Computed values

When a single Cs adatom on suspended graphene with a six-atom vacancy formed by removing one hexagonal ring (at the transition state for passing through) is calculated with r2SCAN+rVV10, the distance from the sheet's mid-plane is 0.00 Å, the Bader charge of Cs is 0.84 e, the Hirshfeld moment of Cs is 0.07 μB, the net spin moment is 1 μB, the shortest Cs-C distance is 2.85 Å and the deformation energy of the sheet is 0.15 eV. When Si(100)-(2×1) with one Br on each dimer atom and adsorbed SiCl$_{4}$ (coverage 0.85 per nm², intact) is calculated with r2SCAN+rVV10, the shortest nonbonded distance from adsorbate Cl to surface Br is 3.69 Å and the largest change in Si-Cl bond length on adsorption is 0.004 Å. When Ag on Ga's site in InGaZnO4 in P2/m (Ga and Zn ordered in rows, charge -1, spin 1/2, about Cs symmetry, nucleus: O with 1 Ga at 1.90 Å, 2 Zn at 2.02 Å and 1 Ag at 2.15 Å, 2.15 Å from the atom with the most spin) is calculated with PBEsol on HSE06 geometries (remark: the sign means little, as η is near 1), the quadrupole coupling eQVzz/h of ¹⁷O is 1.42 MHz. When an O atom (bonded to 3 In and 1 Zn at 1.90 to 2.58 Å) in amorphous In-Zn oxide (In:Zn = 1:1) (defect-free, quenched sample 3) is calculated with LAK on r2SCAN geometries (remark: such values missed their lab check; a learned potential made the glass; the sign means little, as η is near 1), the quadrupole coupling C_Q of ¹⁷O is 2.58 MHz.